Simulation summary

- Rb<sub>3</sub>Zr<sub>2</sub>I<sub>7</sub> (Pmma): HSE06 hybrid DFT computed least direct gap 1.22 eV
- strontium nickelate (Pnma), element: O: r2SCAN+U energy of a vacancy of O in a face 1.51 eV